Simulation summary

Q: What does LAK give for SnCuAu2 (Fm-3m) (at 4 GPa)?
A: The computed band gap is 0.00 eV.

Q: What does HSEsol give for Sn2Pd2Nd (I4/mmm) (-3% uniaxial strain along [100], other dimensions held)?
A: The computed band gap is 0.00 eV.

Task: estimate the r²SCAN result for NiIr3Ga4 (Im-3m).
Answer: computed band gap 0.00 eV

Q: What does HSE give for Hg2Cd2S3Te (P4mm)?
A: The computed band gap is 0.00 eV.

Q: What does SOGGA11 give for Cd3Pb2SeTe4 (I4mm) (at 6 GPa)?
A: The computed band gap is 0.00 eV.

Task: estimate the r²SCAN result for CsLaSe2 (R-3m).
Answer: computed band gap 2.55 eV

Q: What does GLLB-SC give for kesterite ZnAg2SiS4 (-4.5% biaxial strain in the (001) plane)?
A: The computed band gap is 3.17 eV.
Experiment gives unstrained ZnAg2SiS4 (monoclinic, Pc) a band gap of 3.28 eV (direct).

Q: What does HSE give for Na2MnSiSe4 (P-4)?
A: The computed band gap is 3.11 eV.

Q: What does HSE give for Ca4MgIn3 (R-3m)?
A: The computed band gap is 0.00 eV.

Task: estimate the HSE result for PbGe4SiN8 (I-4).
Answer: computed band gap 2.52 eV

Task: estimate the HSE result for NbHf3N (Pm-3m).
Answer: computed band gap 0.00 eV

Task: estimate the r²SCAN+rVV10 result for Zr2LaMg3 (P4/mmm).
Answer: computed band gap 0.00 eV

Q: What does GGA-PBEsol give for ReCsCl6 (R-3m) (at 2 GPa)?
A: The computed band gap is 0.00 eV.

Task: estimate the r²SCAN result for Rh5Hf (Cmmm) (at 4 GPa).
Answer: computed band gap 0.00 eV

Task: estimate the r²SCAN result for CuRb4CsSb2 (R-3m) (+0.75% shear strain between [0001] and [1-100]).
Answer: computed band gap 1.23 eV

Q: What does GAM give for Cu4AgIr3 (Cm) (+0.5% biaxial strain in the (001) plane)?
A: The computed band gap is 0.00 eV.

Q: What does HSE06+D3(BJ) give for TiZr2HfTe8 (P2/m)?
A: The computed band gap is 0.00 eV.

Task: estimate the LDA result for GaCoGe (Pnma) (-0.75% biaxial strain in the (001) plane).
Answer: computed band gap 0.00 eV

Q: What does evGW0@r²SCAN give for NaNCO (Cmcm)?
A: The computed band gap is 8.64 eV.

Task: estimate the HSE result for Ti6C3N2 (C2/m) (-1% biaxial strain in the (010) plane).
Answer: computed band gap 0.00 eV

Q: What does HSE give for AgZnTe2 (Amm2)?
A: The computed band gap is 0.00 eV.

Q: What does evGW0@r²SCAN give for Li2TiF6 (P42/mnm) (+0.8% biaxial strain in the (100) plane)?
A: The computed band gap is 9.54 eV.

Q: What does HISS+SOC give for C8H21NO4Se (P-1)?
A: The computed band gap is 6.90 eV.

Q: What does HSE give for Ag2CaBaTe2F2 (P4mm)?
A: The computed band gap is 2.18 eV.